{"compound": "rhombohedral Bi₂CdK₂Rb₂", "space_group": "R3̄m", "system": "substitutional Hg on the Cd site, 1/4 substitution", "method": "PET-MAD-S 1.6 (machine-learned potential)", "substitution energy [eV]": -0.07}
{"compound": "Mo3GeSi5", "space_group": "Imm2", "system": "(010) surface, 14.4 Å film", "method": "r2SCAN", "mean nearest-neighbour distance [Å]": 2.569, "film thickness measured between the outermost atomic centers [Å]": 12.85, "shortest interatomic distance [Å]": 2.515}
{"compound": "orthorhombic GaInNAs(110) surface", "space_group": "Pmc2₁", "system": "16.4 Å slab", "method": "r2SCAN", "E_vac − E_CBM [eV]": 4.70}
{"compound": "LaYAl2", "space_group": "P4/mmm", "system": "(110) surface, 5.2 Å film", "method": "HSE06", "remark": "doubtful: it includes the strain energy of another functional's geometry", "surface formation energy [J/m^2]": 1.02}